First-principles data

Q: What does r²SCAN give for the monoclinic W<sub>15</sub>IrB<sub>16</sub>(010) surface [C2, #5]?
A: The specific surface energy is 2.55 J m⁻².

Task: estimate the r²SCAN result for cubic BaRhAgH<sub>6</sub> [F-43m, #216].
Answer: magnetization M 0.00 μB/atom

Task: estimate the r²SCAN result for the (010) surface of Ca2Nb2O7 [P21/c].
Answer: energy of adsorption of H<sub>2</sub>O at a metal or metalloid ion site -1.04 eV, energy of adsorption of NH<sub>3</sub> at a metal or metalloid ion site -1.00 eV and cation-site adsorption energy of H<sub>2</sub>O relative to that of NH<sub>3</sub> -0.04 eV

Task: estimate the the study of a defect (r2SCAN, along one configuration coordinate) result for a substitutional Lu impurity at the Ge site (LuGe) in alpha-germanium nitride.
Answer: FWHM of the defect emission band at 300 K 0.51 eV and Huang-Rhys factor of the defect 9.9

Task: estimate the r²SCAN result for orthorhombic GaZr<sub>6</sub>N<sub>4</sub> [Cmcm, #63].
Answer: mean atomic volume 14.3 Å³/atom

Task: estimate the r²SCAN result for the tetragonal Ti<sub>2</sub>AuBe<sub>2</sub>(100) surface [P4/mbm, #127].
Answer: WF 3.71 eV

Q: What does r2SCAN+rVV10 give for the orthorhombic Hf<sub>4</sub>Bi<sub>3</sub>Te(001) surface [Pmmn, #59]?
A: The WF is 4.42 eV.

Q: What does r²SCAN give for monoclinic AgAuTeS<sub>3</sub> [P2<sub>1</sub>/m, #11]?
A: The mean atomic volume is 23.3 Å³/atom.

Task: estimate the DD-r2SCANH with spin-orbit coupling result for stannite copper zinc silicon selenide.
Answer: calculated band gap E<sub>g</sub> 1.56 eV
Measurements on Cu2ZnSiSe4 (orthorhombic, wurtzite-derived, Pmn21) find a band gap of 2.2 eV.

Q: What does r2SCAN+rVV10 give for monoclinic TbAs<sub>3</sub>S<sub>6</sub> [P2<sub>1</sub>/m, #11] (remark: 4f moments left out)?
A: The magnetization M is 0.00 μB/atom.

Q: What does r²SCAN give for the orthorhombic Cu<sub>3</sub>Cd<sub>2</sub>O<sub>5</sub>(021) surface [Cmmm, #65] (remark: may be polar)?
A: The specific surface energy is 0.84 J m⁻².

Q: What does a calculation of effective masses (r2SCAN on HSE06's structure, without spin-orbit coupling) give for monoclinic GaTaO<sub>3</sub> [C2/m, #12]?
A: The splitting between the top two valence bands at the VBM is 1.01 eV.